DFT results

HSE06 ΔSCF on r2SCAN+rVV10 geometries predicts that a Cl atom (in Cl2Nb; bonded to Nb; one of 2 alike) of reacted NbCl5 (split into Cl2Nb (on Si) and 3 × Cl (on Si)) on bare Si(100), with buckled dimers (p(2×2)) (coverage 0.85 per nm²) (remark: its lab check passed, but had no case like this; other products may be lower; less sure, as electrons probably drifted into a level that the hole pulls down) has an EB(Cl 2p3/2) (adsorbate-free surface E_vac = 0, calibrated to one experimental line) of 203.82 eV.
r2SCAN+rVV10//rev-vdW-DF2 gives surface-bound AlCl3 on aluminum-terminated Al3Ta(110) (remark: the same calculation in rev-vdW-DF2 missed its lab check) a ΔE_ads (negative for stable adsorption) of -2.44 eV and a reaction energy of formation from solid aluminum, gaseous HCl and gaseous H2 of -5.56 eV.
ωB97M-V//ωB97X-D3(BJ) predicts that I atom loss from gas-phase SiHFI2⁻ to give SiHFI⁻ (remark: not checked against measurements) has a D(0 K) of 1.81 eV.
HSE gives a Si(P) center in 3C-GaP (remark: not checked against measurements) a full width at half maximum of the emission band at 300 K for electron capture at charge 0 of 0.26 eV.
scalar-relativistic CCSD(T) predicts that an isolated pair of neutral Zr and Tl atoms (lowest electronic state found, spin-unrestricted) (remark: unlike r2SCAN's) has a number of spin-up minus spin-down electrons with the atoms 1.8 Å apart of 1 and a number of spin-up minus spin-down electrons with the atoms 2 Å apart of 1.
HISS predicts that a Ga vacancy with added 2 H near the interface of amorphous Al2O3 on amorphous InGa3Zn2O8 (2.2 Å into the a-InGa3Zn2O8 from interface 1) (remark: one site in one model; the defect moves or rebonds away from this site; not checked against measurements) has an E_bind(2 H) referenced to free atoms, positive for binding, at EF = EC of a-InGa3Zn2O8 of 5.99 eV.
ωB97M-V//ωB97X-D3(BJ) gives gaseous SnCp (name: (cyclopentadienyl)tin) (remark: not checked against measurements) a vertical ionization energy of 5.83 eV, an adiabatic ionization potential of 5.10 eV, an electron affinity (vertical) of 0.34 eV, an AEA (anion rearranges) of 0.80 eV and a VDE (rearranged anion) of 1.23 eV.
optB88-vdW//rev-vdW-DF2 predicts that atomic Cl adsorbed on Si-terminated tetragonal MoSi2(112) precovered with 14.5 O per nm² (1.24 nm² cell) (remark: the same calculation in rev-vdW-DF2 missed its lab check on clean surfaces; the surface itself rearranges; the layer rearranges into a higher form than its reference, and a lower one may exist; the layer has a lower arrangement that the search missed; may include a further rebuilding of the surface) has a ΔE_ads (negative for stable adsorption) of -3.43 eV and a ΔΔE_ads vs. clean surface (positive = weaker binding) of 0.34 eV.
RPBE//r2SCAN+rVV10 predicts that the etch step (*Ge)GeF3 + HF(g) + HF(g) → *GeH + GeF4(g) + HF(g) (HF breaking the last Ge-Ge back bond, with a second HF as the proton's relay; once the site has reacted with 2 HF) on (2×1)-reconstructed Ge(100) surface with each dimer atom capped by a single H (supercell cross-section 1.28 nm²) (remark: r2SCAN+rVV10 missed its lab check on barriers; a barrierless path may exist; other bonds change too; the products lie above the transition state; the saddle covers only part of the step) has an intrinsic activation barrier (referenced to the adsorbed reactants) of 1.88 eV and a transition-state energy relative to the separated reactants of 1.67 eV.
ωB97X-D3(BJ) gives gaseous Hf(SiMe3)(OMe)3⁺ (doublet, cation of: trimethoxo(trimethylsilyl)hafnium) a Hirshfeld partial charge on hafnium of 0.88 e, a Hirshfeld charge on the trimethylsilyl ligand of 0.49 e, a Hirshfeld partial charge of each methoxide ligand of -0.12 e, a Hirshfeld spin population ρ_spin(Hf) of 0.37, a Hirshfeld spin population on the trimethylsilyl ligand of 0.62 and a Hirshfeld spin population of each OMe group of 0.
RPBE//r2SCAN+rVV10 predicts that the reaction Sn(acac)2* + F* + Sn(acac)2(g) → Sn(acac)3* + SnF(acac)(g) at a top Sn atom (originally bonded to 6 F) on SnF4(001) (1.65 nm^2 surface supercell) (remark: not checked against measurements; a state may be metastable; crowded by its periodic images) has an energy change on ligand uptake of 1.06 eV.
transition-state theory on optB88-vdW//r2SCAN+rVV10 predicts that the reaction [C2H5O]* + Hf(NMe2)4 → NMe2* + [C2H5O]Hf(NMe2)3 (Hf(NMe2)4 = tetrakis(dimethylamido)hafnium) at a full inhibitor layer of ethanol (bound by EtOH → C2H5O* + ½ H2; 5.7 per nm²), less one molecule per cell, on clean Ru(0001) surface (cell footprint 1.57 nm², gas pressure set to 10 Pa) (remark: not checked against measurements; from a constrained structure, not a true saddle; the top may be a constrained point on the way into the layer; with estimated vibrations) has a log10 of the surface reaction rate constant relative to the adsorbed state, k in s⁻¹, T = 250 °C of -1.3.